DFT results

Q: What does rev-vdW-DF2//r²SCAN+rVV10 give for Hf(OiPr)4 adsorbed on amorphous SiO2 with 4.1 Si-CH3 per nm² (coverage 0.34 per nm², intact) (remark: not checked against measurements; one small patch, and a learned potential made the glass; counts from the monomer, though the vapour can be largely dimers; at best metastable, as a reacted form is lower in r2SCAN+rVV10)?
A: The adsorption energy E_ads (negative = exothermic) is -0.81 eV.

Task: estimate the HSE06-D3//r²SCAN+rVV10 result for Hf(OiPr)4 adsorbed on Si(100)-(2×1), with one H on each dimer atom (coverage 0.42 per nm², intact) (remark: not checked against measurements; counts from the monomer, though the vapour can be largely dimers).
Answer: adsorption energy E_ads (negative = exothermic) -0.94 eV